Computed values

Crystal; System; Functional; Remark; Result
H abstraction from HCHO* forming HCO* and H* on Rh(111) functionalized with 1.9 acac per nm²; 1.57 nm² cell, acac: acetylacetonate; harmonic transition-state theory on r²SCAN+rVV10//rev-vdW-DF2; "the same calculation in rev-vdW-DF2 missed its lab check on clean surfaces' barriers; the slab's lower magnetic state isn't used"; "log10 k_f(200 °C) in s⁻¹ 13.0; log10 k_f(300 °C) in s⁻¹ 13.1; log10 k_f(400 °C) in s⁻¹ 13.1; log10 of the reverse rate constant in s⁻¹ at 300 °C, per site at unit coverages 8.1"
CpRu(CO)2Et* → CpRu(CO)2(C2H4)* + H* on Ru(0001) with 7.5 NH per nm² preadsorbed; supercell area of 1.59 nm²; harmonic transition-state theory on rev-vdW-DF2; "this method missed its lab check on clean surfaces' barriers; the layer has a lower arrangement that the search missed; may be too fast, as any rise to the separated fragments isn't counted"; "log10 k_f(200 °C) in s⁻¹ 1.3; log10 k_f(300 °C) in s⁻¹ 3.1; log10 k_f(400 °C) in s⁻¹ 4.5"
transfer of one oxygen atom from adsorbed MoO(acac) to the Mo(110) surface to leave adsorbed Mo(acac); acac: acetylacetonate; harmonic transition-state theory on RPBE//rev-vdW-DF2; -; "log10 k_f(200 °C) in s⁻¹ 4.0; log10 k_f(300 °C) in s⁻¹ 5.6; log10 k_f(400 °C) in s⁻¹ 6.7; log10 of the reverse rate constant in s⁻¹ at 300 °C, per site at unit coverages 6.6"